DFT results

CsIBr₆ in R-3 / GGA-PBEsol / theoretical direct gap E_g,dir: 1.656 eV
Cu₂CdSnTe₄ in I-42m, biaxially strained by +1.2% in the (110) plane / HSE / theoretical direct gap E_g,dir: 0.556 eV
Mg₃N₂ in P6₃/mmc / PBEsol+D3(BJ) / theoretical direct gap E_g,dir: 1.481 eV [observed: Mg3N2 (anti-bixbyite, Ia-3): band gap = 2.8 eV]
PbMg₂O₃ in Immm / SCAN0 / theoretical direct gap E_g,dir: 3.591 eV